First-principles data

Task: estimate the DFT-r2SCAN result for HgBe3S2Se2 (Pmm2) (-0.8% biaxial strain in the (001) plane).
Answer: unit cell dimension a 3.617 angstrom, unit-cell parameter b 3.651 angstrom, length of lattice vector c 10.98 angstrom, D$_{calc}$ 5.148 g/cc, mean nearest-neighbor separation 2.214 angstrom and minimum first-shell coordination distance d$_{min}$ of Se 2.216 angstrom

Task: estimate the DFT (LDA) result for B19 TiPd (Pmma) (+2.4% biaxial strain in the (100) plane, other dimensions held).
Answer: frequency of the lowest Γ-point optical mode (negative values denote imaginary frequencies) 69.83 cm⁻¹

Q: What does PET-OMAD-S (machine-learned potential) give for Ag$_{2}$Ga$_{2}$LaSr (P-3m1) (remark: without LO-TO splitting)?
A: The highest-frequency Γ mode without LO–TO splitting is 161 cm⁻¹.

Task: estimate the DFT-HSE06 result for NaLi2Sb (R3m).
Answer: V/N 25 Å³/atom